With optB88-vdW, we obtain for 2H-niobium disulfide (P6₃/mmc) (+2% [112̄0] uniaxial strain) a density of states within about 0.2 eV of the Fermi level of 0.960 states/eV per atom, an energy relative to the unstrained cell of 3.436 meV/atom and a uniaxial stress, positive in tension of 2.779 GPa.